Simulation summary

[HSE06 on r2SCAN geometries] amorphous gallium zinc oxide with an atomic Ga:Zn ratio of 1:2, O atom (neighbours Ga at 1.83 Å (which has 3 O), Zn at 1.93 Å (4 O), Zn at 1.96 Å (4 O); 2.92 Å from the defect) at an O vacancy (charge +1; the missing O was bonded to 1 Ga and 3 Zn; nearest metals Ga at 2.0 Å, Zn at 2.2 Å, Zn at 2.3 Å, Zn at 2.7 Å and Zn at 3.3 Å) (remark: not checked against measurements; a learned potential made the glass; this form is never the stable one in HSE06): contact hyperfine parameter for O-17 = -62.4 MHz, ¹⁷O hyperfine tensor eigenvalue closest to zero = -46.0 MHz, intermediate-magnitude principal value of the ¹⁷O hyperfine tensor = -47.1 MHz, largest-magnitude principal component of the oxygen-17 hyperfine interaction = -94.1 MHz
[r²SCAN] low-density amorphous InGaZnO4 (5.24 g/cm³), O atom (neighbours Ga at 1.91 Å (which has 4 O), Zn at 1.97 Å (4 O), Zn at 2.04 Å (4 O), In at 2.32 Å (4 O); 3.29 Å from the defect) at an O vacancy holding one H (charge 0; as H on metal; the missing O was bonded to 1 In, 1 Ga and 1 Zn; nearest metals Zn at 2.1 Å, Ga at 2.2 Å, In at 2.3 Å, Zn at 2.8 Å and In at 3.0 Å) (remark: not checked against measurements; a learned potential made the glass; this form is never the stable one in HSE06): contact hyperfine parameter for O-17 = -115 MHz, ¹⁷O hyperfine tensor eigenvalue closest to zero = -103 MHz, intermediate-magnitude principal value of the ¹⁷O hyperfine tensor = -103 MHz, largest-magnitude principal component of the oxygen-17 hyperfine interaction = -138 MHz
[r²SCAN] a-InGaZnO (In:Ga:Zn = 1:2:1), O atom (neighbours Ga at 1.81 Å (which has 4 O), Zn at 1.90 Å (3 O), In at 2.04 Å (5 O); 3.02 Å from the defect) at an O vacancy (charge +1; the missing O was bonded to 1 Ga and 3 Zn; nearest metals Zn at 1.8 Å, Zn at 1.8 Å, Zn at 2.1 Å, Ga at 2.7 Å and In at 3.5 Å) (remark: not checked against measurements; a learned potential made the glass; it may ionize in a larger cell; this form is never the stable one in HSE06): contact hyperfine parameter for O-17 = -67.3 MHz, ¹⁷O hyperfine tensor eigenvalue closest to zero = -61.5 MHz, intermediate-magnitude principal value of the ¹⁷O hyperfine tensor = -61.7 MHz, largest-magnitude principal component of the oxygen-17 hyperfine interaction = -78.7 MHz
[r²SCAN] a-InGaZnO (In:Ga:Zn = 1:3:6), O atom (neighbours Ga at 1.86 Å (which has 4 O), Zn at 1.95 Å (4 O), Zn at 2.06 Å (4 O), Zn at 2.25 Å (5 O); 2.39 Å from the defect) at interstitial H (charge 0; as H on metal; nearest metals Zn at 1.8 Å, Ga at 2.8 Å, Zn at 2.9 Å, Zn at 3.0 Å and Zn at 3.2 Å) (remark: a learned potential made the glass; the structure isn't a minimum in HSE06; this form is never the stable one in HSE06): contact hyperfine parameter for O-17 = -18.8 MHz, ¹⁷O hyperfine tensor eigenvalue closest to zero = -8.1 MHz, intermediate-magnitude principal value of the ¹⁷O hyperfine tensor = -8.1 MHz, largest-magnitude principal component of the oxygen-17 hyperfine interaction = -40.1 MHz
[HSE06 on r2SCAN geometries] amorphous In-Ga-Zn oxide (In:Ga:Zn = 5:1:3), O atom (neighbours Zn at 1.89 Å (which has 4 O), In at 2.05 Å (5 O), In at 2.13 Å (5 O); 2.7 Å from the defect) at an O vacancy (charge +1; the missing O was bonded to 3 In and 1 Zn; nearest metals Zn at 1.8 Å, In at 2.2 Å, In at 2.3 Å, In at 2.5 Å and In at 3.6 Å) (remark: not checked against measurements; a learned potential made the glass; it may ionize in a larger cell; this form is never the stable one in HSE06): contact hyperfine parameter for O-17 = -37.1 MHz, ¹⁷O hyperfine tensor eigenvalue closest to zero = -31.8 MHz, intermediate-magnitude principal value of the ¹⁷O hyperfine tensor = -32.4 MHz, largest-magnitude principal component of the oxygen-17 hyperfine interaction = -47.2 MHz
[LAK on r2SCAN geometries] a-InGaZnO (In:Ga:Zn = 1:1:2), O atom (neighbours Ga at 1.81 Å (which has 3 O), Zn at 1.94 Å (4 O), Zn at 1.96 Å (4 O); 3.23 Å from the defect) at an O vacancy (charge +1; the missing O was bonded to 1 In, 1 Ga and 2 Zn; nearest metals Ga at 1.9 Å, Zn at 1.9 Å, In at 2.1 Å, Zn at 2.4 Å and In at 3.3 Å) (remark: not checked against measurements; a learned potential made the glass; it may ionize in a larger cell; this form is never the stable one in HSE06): contact hyperfine parameter for O-17 = -27.8 MHz, ¹⁷O hyperfine tensor eigenvalue closest to zero = -15.2 MHz, intermediate-magnitude principal value of the ¹⁷O hyperfine tensor = -15.7 MHz, largest-magnitude principal component of the oxygen-17 hyperfine interaction = -52.5 MHz
[LAK on r2SCAN geometries] amorphous In-Zn oxide (In:Zn = 1:1), O atom (neighbours Zn at 1.97 Å (which has 4 O), In at 2.05 Å (5 O), In at 2.11 Å (6 O); 2.39 Å from the defect) at interstitial H (charge 0; as H on metal; nearest metals Zn at 1.8 Å, Zn at 1.8 Å, In at 2.9 Å, In at 3.0 Å and Zn at 3.2 Å) (remark: a learned potential made the glass; the structure isn't a minimum in HSE06; this form is never the stable one in HSE06): contact hyperfine parameter for O-17 = -33.9 MHz, ¹⁷O hyperfine tensor eigenvalue closest to zero = -10.9 MHz, intermediate-magnitude principal value of the ¹⁷O hyperfine tensor = -11.5 MHz, largest-magnitude principal component of the oxygen-17 hyperfine interaction = -79.5 MHz
[HSE06 on r2SCAN geometries] a-InGaZnO (In:Ga:Zn = 3:1:1), O atom (neighbours Zn at 1.96 Å (which has 4 O), Zn at 2.06 Å (4 O), In at 2.10 Å (6 O), In at 2.21 Å (7 O); H at 2.28 Å; 2.28 Å from the defect) at interstitial H (charge 0; as H on metal; nearest metals Zn at 1.7 Å, Zn at 2.0 Å, In at 2.9 Å, In at 3.0 Å and In at 3.2 Å) (remark: a learned potential made the glass; the structure isn't a minimum in HSE06; this form is never the stable one in HSE06): contact hyperfine parameter for O-17 = -27.9 MHz, ¹⁷O hyperfine tensor eigenvalue closest to zero = -14.2 MHz, intermediate-magnitude principal value of the ¹⁷O hyperfine tensor = -14.3 MHz, largest-magnitude principal component of the oxygen-17 hyperfine interaction = -55.2 MHz